{"compound": "TiW(110) [bcc (110)]/ZnSe(110) interface", "method": "r²SCAN+rVV10", "remark": "this method failed a lab check: work of separation", "work of separation [J/m²]": 2.17}